ωB97M-V/SMD//B3LYP-D4 predicts that neutral aqueous hydrolysis of MoO2(OH)–OMoO2OH (a cluster mimicking MoO3) at the Mo–O bond (no additional explicit waters, 1 M etchant, hydrolysis path) (remark: this method missed its lab check; includes the metal's uptake of water; the metal may hold too few waters; forms with a further bridge, which can be much lower, were left out) has an electronic energy of the reactant complex relative to the separated reactants of -26.8 kJ/mol, an electronic energy of the transition state relative to the separated reactants (Mo-O breaks) of -0.3 kJ/mol and an electronic energy of the product complex relative to the separated reactants of -10.5 kJ/mol.